Calculations on cleavage of the SiH<sub>3</sub>–OH bond in gas-phase SiH<sub>3</sub>(OH) with CCSD(T)//ωB97X-D3(BJ) (remark: not checked against measurements) yield a BDE(0 K) of 5.24 eV. Calculations on S on Si's site at the extrinsic stacking fault on (111) in Si (Fd-3m) (charge 0, relative to its site in the bulk) with HSE06 on r²SCAN geometries (VASP) (remark: not checked against measurements) yield a site energy at 1.2 Å from the fault center (cubic stacking) of -0.105 eV, a site energy at 2.0 Å from the fault center (hexagonal stacking) of 0.041 eV and a site energy at 5.1 Å from the fault center (cubic stacking) of -0.123 eV.